{"compound": "dicobalt hexacarbonyl tert-butylacetylene adsorbed on amorphous SiO2 with 4.1 Si-CH3 per nm²", "system": "coverage 0.69 per nm², intact", "method": "HSE06-D3//r²SCAN+rVV10", "remark": "not checked against measurements; one small patch, and a learned potential made the glass", "adsorption energy (negative if bound) [eV]": -0.81}
{"compound": "ZrCl₄ on a clean silicon (100) surface, p(2×2) reconstruction with asymmetric (buckled) dimers", "system": "coverage 0.85 per nm², intact", "method": "RPA+rSE@PBEsol//r²SCAN+rVV10", "remark": "not checked against measurements; partly dissociated, with a bond stretched by over 18%; at best metastable, as a reacted form is lower in r2SCAN+rVV10", "adsorption energy (negative if bound) [eV]": -1.79}
{"compound": "adsorbed AlCl₃ on an isolated S-deficient MoS₂ monolayer, one out of every 16 upper-face S atoms being absent", "system": "coverage 0.72 per nm², intact", "method": "RPBE-D3//r²SCAN+rVV10", "remark": "not checked against measurements; counts from the monomer, though the vapour can be largely dimers", "adsorption energy (negative if bound) [eV]": -0.91}
{"compound": "N2O adsorbed on bare β-Si3N4(0001)", "system": "coverage 0.67 per nm², intact", "method": "rev-vdW-DF2//r²SCAN+rVV10", "remark": "not checked against measurements; the surface is metastable, as it has a lower form", "adsorption energy (negative if bound) [eV]": -2.42}